Computed values

## Si(100)-(2×1), with one H on each dimer atom, reaction Si-H* + W(NtBu)2(NMe2)2 → Si-NMe2* + WH(NtBu)2(NMe2) (ligand's swap with surface hydrogen), 1.18 nm² cell
RPBE//r²SCAN+rVV10 results
remark: not checked against measurements
forward barrier from the adsorbed state: 1.42 eV
transition state energy ETS referenced to the non-interacting reactants: 2.06 eV
backward activation energy from the adsorbed product complex: 0.30 eV
overall barrier height including desorption, max(Ej − Ei) over all states i and later states j: 2.06 eV

## alpha-Al2O3 in R-3c, La on Al's site next to interstitial O, charge -1, spin 1/2, about C1 symmetry, nucleus: Al with 6 O at 1.80 to 2.05 Å, 2.41 Å from the atom with the most spin
DD-PBE0 on HSE06 geometries results
remark: this charge is never the stable one
²⁷Al quadrupolar coupling constant: -6.65 MHz
N↑ − N↓ in the atom's Voronoi cell: -0.007 electrons

## amorphous In-Zn oxide (In:Zn = 1:1), O atom (bonded to 1 In and 3 Zn; to 1 In and 2 Zn without the defect; 3.44 Å from the defect) at interstitial H (charge -1; as a hydroxyl; nearest metals Zn at 2.5 Å, In at 2.6 Å, In at 2.8 Å, Zn at 2.8 Å and In at 3.5 Å)
HSE06 on r²SCAN geometries results
remark: such values missed their lab check; a learned potential made the glass; it may ionize in a larger cell; metals trap two of the electrons, and in HSE06 such forms are almost never as stable as charge +1; includes a lasting rearrangement of the glass
¹⁷O C_Q: 3.34 MHz

## molybdenum-doped α-Ga2O3, R-3c, with Mo substituting for 1.56% of the Ga atoms (6.5×10²⁰ /cm³), periodic array of neutral dopants, at the undoped r2SCAN lattice, no spin-orbit coupling
LAK on r²SCAN geometries results
remark: not checked against measurements
cell volume times rms matrix element of the dopant potential between conduction states separated by 0.59 Å⁻¹ and lying 1.04 eV from the band edge: 34 eV Å³

## OH adsorbed on fluorinated rutile GeO2(110) with 5.6 terminal and 5.6 bridging F per nm², coverage 0.93 per nm², intact
rev-vdW-DF2//r²SCAN+rVV10 results
remark: not checked against measurements; depends on the slab's thickness
electronic adsorption energy ΔE_ads, exothermic negative: -0.26 eV

## 4H-SiC, C_Si–F_C complex, 4H polytype, charge +2, spin 1/2, on the hexagonal site of Si and the quasi-cubic site of C, about Cs symmetry, nucleus: C with 1 C at 1.56 Å and 3 Si at 1.92 to 1.94 Å, 1.56 Å from the atom with the most spin, mean of 2 alike
DD-PBE0 on HSE06 geometries results
¹³C isotropic hyperfine parameter a_iso: -19.2 MHz
¹³C anisotropic hyperfine parameter b (A∥ = a + 2b): 1.92 MHz
N↑ − N↓ in the atom's Voronoi cell: 0.019 electrons

## SiH3(NMe2) adsorbed on bare zinc-blende ZnS(110), coverage 0.82 per nm², intact
r²SCAN+rVV10 results
adsorption-induced deformation energy of the surface: 0.35 eV
deformation energy of the adsorbate: 0.22 eV
interaction energy (E_int) of the distorted fragments, adsorbate and surface: -1.58 eV
nonlocal dispersion contribution to the adsorption energy: -0.37 eV

## bare Ru(0001), O atom (bonded to C and Ru, and to Ru of the surface; O-C 1.39 Å, O-Ru 2.08 Å, O-surface Ru 2.04 Å) of intact adsorbed Ru(acac)3, coverage 0.63 per nm²
PBEsol ΔSCF on r²SCAN+rVV10 geometries results
remark: its lab check passed, but had no case like this; partly dissociated, with a bond stretched by over 18%
O 1s BE (vs. EF, one-point calibration to experiment): 531.45 eV

## an O vacancy with added F near the interface of amorphous Al2O3 on monolayer MoS2, 1.5 Å into the amorphous Al2O3 from interface 1
r²SCAN+rVV10 results
remark: one site in one model; includes a wider rearrangement of the stack; a lower structure may be missing; not checked against measurements
binding energy (positive if bound) relative to interstitial F 5.2 Å into the amorphous Al2O3 (Fermi level at the VBM of monolayer MoS2): 0.96 eV
binding energy (positive if bound) relative to interstitial F 5.2 Å into the amorphous Al2O3 (Fermi level at mid-gap of monolayer MoS2): 0.96 eV
binding energy (positive if bound) relative to interstitial F 5.2 Å into the amorphous Al2O3 (Fermi level at the CBM of monolayer MoS2): 0.96 eV

## InAs(001)-β2(2×4), clean, reaction GaCl3(g) → GaCl2* + Cl* (dissociative adsorption; GaCl2 goes to the As atom and Cl to the In atom) at a threefold atom at the trench's edge and the dimer atom that it bears (bare In and bare As), 2.96 nm² cell
HSE06-D3(BJ)//r²SCAN+rVV10 results
remark: not checked against measurements
ΔE_ads before reaction (negative if bound): -1.93 eV
energy of reaction, from isolated reactants to product: -1.31 eV

## amorphous InZnO_x (In/Zn = 1/5), In atom (bonded to 5 O; 3.35 Å from the defect) at an O vacancy holding one H (charge +1; as H on metal; the missing O was bonded to 4 Zn; nearest metals Zn at 1.9 Å, Zn at 2.0 Å, Zn at 2.2 Å, Zn at 2.3 Å and Zn at 2.7 Å)
LAK on r²SCAN geometries results
remark: such values missed their lab check, which had only other elements; a learned potential made the glass
¹¹⁵In quadrupole coupling C_Q (eQV_zz/h): -158 MHz

## Ir(111)-(2×2)-O (fcc hollow, 1/4 ML), band of the symmetric C-H stretch of CH2 bonded to C and Ir (one mode per cell) at the reacting site after the step Ru(EtCp)2 → C14H17Ru* + H* (Ru(EtCp)2 dissociates at a C-H bond of an ethyl's CH3), 1.0 nm² cell
DFT-PBEsol results
remark: such values missed their lab check in r2SCAN+rVV10; the product may have lower forms
harmonic vibrational wavenumber ν̃: 2935 cm-1

## H2* + F* → HF* + H* on an Si-terminated Mo5Si3(110) slab
harmonic transition-state theory on r²SCAN+rVV10//rev-vdW-DF2 results
remark: the same calculation in rev-vdW-DF2 missed its lab check on barriers; DFT didn't follow the whole path
log10 of the forward reaction rate per site in s⁻¹ at unit coverages and 200 °C: 0.6
log10 of the forward reaction rate per site in s⁻¹ at unit coverages and 300 °C: 2.3
log10 of the forward reaction rate per site in s⁻¹ at unit coverages and 400 °C: 3.5
common logarithm of the rate constant of the back reaction in s⁻¹ per site, at 300 °C and unit coverages: 8.7

## cobalt interstitial in amorphous MgAl2O4, charge +2, Fermi level at mid-gap, mean over cells' lowest sites
r²SCAN+rVV10 on r²SCAN geometries results
remark: not checked against measurements; a learned potential made the glass
E_sol vs. bulk Co: 1.73 eV
solution energy relative to an isolated Co atom: -3.17 eV

## amorphous GaZnO_x (Ga/Zn = 2/1), O atom (bonded to 2 Ga; 3.20 Å from the defect) at an O vacancy holding one H (charge +1; as H on metal; the missing O was bonded to 3 Ga; nearest metals Ga at 1.8 Å, Ga at 1.9 Å, Ga at 2.9 Å, Ga at 3.5 Å and Zn at 3.5 Å)
HSE06 on r²SCAN geometries results
remark: such values missed their lab check; a learned potential made the glass
¹⁷O C_Q: 5.15 MHz

## (111) facet of In2O3 in the bixbyite structure, hydroxylated to 3.4 bridging OH per nm², surface In atom (bonded to 5 O, and to N of the adsorbate; 1.3 Å below the adsorbate-free surface's top heavy atom; one of 2 alike) beside the adsorbed product of the step OH* + NH3 → NH2* + H2O, coverage 0.56 per nm²
HSE06 ΔSCF on r²SCAN+rVV10 geometries results
remark: the product may have lower forms
In 3d5/2 chemical shift referenced to the substrate's own In 3d5/2 line: 0.14 eV